First-principles data

[HSE06] zinc-blende GaAs [F-43m], Si on As's site next to a vacancy of As, charge -1, spin 1/2, about C1 symmetry, nucleus: Ga with 3 As at 2.51 to 2.65 Å and 1 Ga at 2.90 Å, 3.57 Å from the atom with the most spin (remark: this charge is never the stable one): Voronoi atomic spin population ρ = 0.046 electrons, s-orbital spin population in the atom's PAW sphere = 0.015 electrons, p-orbital spin population in the atom's PAW sphere = 0.009 electrons, atomic d spin population ρd (PAW sphere) = 0.007 electrons
[HSE06] baddeleyite-type HfO2, In–Lu complex (In_Hf–Lu_Hf), spin magnetic moments of 1 and 0 μB in charge states -1 and -2, respectively, metastable in charge state -1 (remark: one charge is never the lowest (negative U); the pair isn't bound at some charges; the host also self-traps holes; such energies were too low in their lab check): Franck-Condon photoionization energy for hole release from charge -1 = 1.94 eV
[HSE06 on r²SCAN geometries] non-crystalline Ga-Zn oxide of metal composition Ga:Zn = 1:5, Zn atom (bonded to 4 O; 2.44 Å from the defect) at interstitial H (charge +1; as a hydroxyl; nearest metals Zn at 2.3 Å, Zn at 2.4 Å, Zn at 2.4 Å, Ga at 2.6 Å and Zn at 3.1 Å) (remark: such values missed their lab check; a learned potential made the glass; includes a lasting rearrangement of the glass): zinc-67 quadrupolar coupling C_Q = -28.1 MHz
[HSE06 on r²SCAN geometries] titanium-doped silicon (Fd-3m) with a substitutional dopant concentration of 7.7×10²⁰ cm⁻³ (1.56 at.%), periodic charge-neutral doping, pristine r2SCAN lattice constants, SOC not included (remark: not checked against measurements): mean energy of the Ti d level in the valence band (above the valence band edge) = -0.79 eV, bottom of the Ti d level in the valence band (above the valence band edge) = -0.79 eV, top of the Ti d level in the valence band (above the valence band edge) = -0.79 eV, filling of the Ti d level in the valence band = 100 %, share on Ti of the Ti d level in the valence band = 26 %
[DD-r²SCAN] zinc-blende InP, Ge atom occupying a P lattice site, total magnetic moment 1 μB for q = 0 and 0 μB for q = -1 (remark: from an extrapolated curve; such values missed their lab check): relaxation energy in charge state 0, from the equilibrium geometry of charge state -1 = 0.14 eV, electron–phonon coupling strength (Huang–Rhys factor) in charge state 0, from the geometry of charge state -1 = 9.1
[harmonic transition-state theory on optB88-vdW//rev-vdW-DF2] reaction Al(CH3)* → Al* + CH3* on Al/Rh-terminated RhAl(110) precovered with 4.0 Cl per nm², slab area 1.01 × 10⁻¹⁴ cm² per cell (remark: the same calculation in rev-vdW-DF2 missed its lab check on clean surfaces' barriers; the barrier may be too high, as the path starts above the reactants' lowest state): log10 of the forward rate coefficient in s⁻¹ at 200 °C = -6.6, log10 of the forward rate coefficient in s⁻¹ at 300 °C = -3.4, log10 of the forward rate coefficient in s⁻¹ at 400 °C = -1.1
[HSE06 ΔSCF on r²SCAN+rVV10 geometries] bare (0001)-oriented β-Si3N4 surface, Co atom (bonded to 7 C, and to Si of the surface) of intact adsorbed CoCp(CO)2, surface concentration Γ = 0.67 nm⁻² (remark: its lab check passed, but had no case like this; the surface is metastable, as it has a lower form; its calibration, in a metal, may not carry over; less sure for a transition metal in a compound): binding energy Eb of the cobalt 2p3/2 level with respect to the vacuum level of the surface without adsorbates (calibrated to one measured line) = 786.17 eV
[RPBE ΔSCF on r²SCAN+rVV10 geometries] pristine (001) facet of C54-type TiSi2, S atom (bonded to 2 Si and 2 Ti of the surface) of adsorbed atomic S, surface concentration Γ = 0.64 nm⁻² (remark: its lab check passed, but had no case like this; the thin slab distorts; the surface is metastable, as it has a lower form): S 2p3/2 binding energy (referenced to the Fermi level, calibrated to one measured line) = 162.46 eV
[r2SCAN] 4H-SiC, S atom occupying a Si lattice site, 4H polytype, charge 0, Cs symmetry, local vibrational mode: the 3rd highest of 4 found about its light atoms, mostly of atoms other than the defect's S, in a phonon gap (remark: its lab check passed, but had no case like this): harmonic wavenumber = 704 cm^-1, harmonic wavenumber ω for the ³⁴S-labeled defect (³⁴S replacing its own ³²S) = 702 cm^-1, harmonic frequency with ¹³C replacing one ¹²C atom 1.81 Å from the defect's S = 683 cm^-1
[HSE06] near-interface V_Ga-H defect at SiO2 on the polar faces of GaN, 3.3 Å inside GaN from interface 1, SiO2/GaN on the (0001) Ga face (remark: one site in one model): total spin magnetic moment (q = 0) = 2 μB, minimum bond length at the H atom (H–N bond), charge state 0 = 1.022 angstrom, atomic charge of H in the intrinsic atomic orbital basis, charge state 0 = 0.30 e, largest atomic Hirshfeld spin population, on N, charge state 0 = 0.79 μB
[rev-vdW-DF2] Al(C2H5)3 adsorbed on Al-terminated θ-CuAl2(001) precovered with 3.3 (Cp) per nm², slab area 1.83 × 10⁻¹⁴ cm² per cell (remark: this method missed its lab check on clean surfaces; the clean surface's cell may differ in width; it binds differently on the clean surface): adsorption energy penalty vs. the clean surface (positive = weaker binding) = 0.21 eV
[r2SCAN] an extra Ni atom in hydrogenated amorphous silicon carbonitride (SiCN:H) with 21% H, mean over cells' lowest sites (remark: not checked against measurements; the glass is a bond-switching model; the guest binds to a flaw of the glass in some cells): (+2/0) defect level above the top of the valence band = 0.74 eV, (0/-1) defect level above the top of the valence band = 1.82 eV
[r2SCAN] initially bare W(110), then modified (added F: 4.7 per nm²), recoil ejection of W from the surface, kick along the outward normal to the W atom, which has 10 W-W and 1 W-F bonds to the surface and lies 1.59 Å below the highest atom, 0.85 nm² cell at 0 K: average W-W bond length to the surface before the kick = 2.89 angstrom, bond length d_W–F to the substrate before the impulse = 2.24 angstrom, q_Bader of the kicked W (before the kick) = 0.16 e, mean Bader charge on the bonded F neighbors before the kick = -0.71 e, mean Bader charge on the bonded W neighbors before the kick = 0.13 e
[r²SCAN molecular dynamics] initially bare TiN(100), then modified (N replaced by 2 O: 5.6 per nm²), recoil ejection of Ti from the surface, kick along the outward normal to the Ti atom, which has 1 Ti-N and 4 Ti-O bonds to the surface and is outermost, 0.71 nm² cell at 0 K, one trajectory after a recoil of 14.67 eV: titanium height increase Δh at 79.63 fs = 3.56 angstrom, titanium height increase Δh at 99.28 fs = 4.03 angstrom, titanium height increase Δh at 121.73 fs = 4.53 angstrom
[HSE06 ΔSCF on r²SCAN+rVV10 geometries] amorphous InGaZnO4 surface at a coverage of 6.9 OH per nm², surface Ga atom (bonded to 3 O, and to N of the adsorbate; 1.0 Å below the adsorbate-free surface's top heavy atom) beside the adsorbed product of the step O-Ta(NMe2)4* + H2O → O-Ta(NMe2)3(OH)* + HNMe2 (earlier: Ta(NMe2)5 binds at O-H and loses NMe2 as HNMe2), surface concentration Γ = 0.86 nm⁻² (remark: its lab check passed, but had no case like this; one small patch, and a learned potential made the glass; the surface is metastable, as it has a lower form; its calibration, in a metal, may not carry over; the product may have lower forms): binding energy Eb of the gallium 2p3/2 level with respect to the vacuum level of the surface without adsorbates (calibrated to one measured line) = 1122.06 eV
[r²SCAN+rVV10//rev-vdW-DF2] cyclo[C(CH2)CHCHCHCH] ring on Si-terminated ZrSi2(021) with lattice constants c < a < b (remark: the same calculation in rev-vdW-DF2 missed its lab check): E_ads (negative if bound) = -2.60 eV, ΔE_form (ref. CH4(g) and H2(g)) = 6.24 eV